ωB97X-D3(BJ) predicts that gaseous Ni(CO)3(thf)⁻ (doublet, in loosely held pieces, anion of: tricarbonyl(tetrahydrofuran)nickel) has a shortest Ni-C distance of 1.772 Å. ωB97X-D3(BJ) predicts that gaseous Ni(MeCp)F⁺ (doublet, cation of: fluoro(methylcyclopentadienyl)nickel) has a shortest Ni-C distance (center to ligand) of 2.093 Å, a longest Ni-C distance (center to ligand) of 2.157 Å, a Ni-F distance of 1.709 Å and a F-Ni-MeCp angle of 148 degrees.